Simulation summary

Crystal	Space group	System	Method	Formation energy [eV]
monoclinic Zn-In compound Zn$_{12}$In	C2/m	neutral In-on-Zn antisite (site 3 of 3), 26-atom cell, In-rich	PET-MAD-S 1.6 (machine-learned potential)	0.5